Calculated properties

According to LAK + Boltzmann transport with a constant relaxation time, Zr$_2$CuS$_4$ (space group Fd-3m) (r2SCAN-relaxed structure) (remark: the same calculation in r2SCAN missed its lab check on Hall coefficients for a constant mean free path) has an ordinary weak-field Hall coefficient at 295 K (negative if electron-like) of -6.56 ×10⁻¹⁰ m³/C.

According to scalar-relativistic ωB97M-V, an isolated pair of neutral C and Ga atoms (lowest electronic state found, classical scattering by the repulsive part of the potential, by centre-of-mass energy) (remark: not checked against measurements) has a momentum-transfer cross section (at 100 eV) of 2.11 Å², a momentum-transfer cross section (at 300 eV) of 1.15 Å², a momentum-transfer cross section (at 1000 eV) of 0.547 Å² and a momentum-transfer cross section (at 3000 eV) of 0.227 Å².

According to TASK, defect complex of an oxygen vacancy and an added nitrogen atom near the a-Al$_2$O$_3$/a-InGa$_3$Zn$_2$O$_8$ heterointerface (at a depth of 1.1 Å in amorphous InGa$_3$Zn$_2$O$_8$ from interface 1) (remark: one site in one model; includes a wider rearrangement of the stack; an unsure charge correction; its depth differs with its charge; the same calculation in HSE06 missed its lab check) has a transition level above valence band of amorphous InGa3Zn2O8 (+4/+2) of 1.01 eV.

According to DFT-r2SCAN, Co incorporated on the Mo sublattice in Mo$_2$C (space group Pbcn) (remark: not checked against measurements) has a solution energy (against bulk Co and bulk Mo) of 1.25 eV.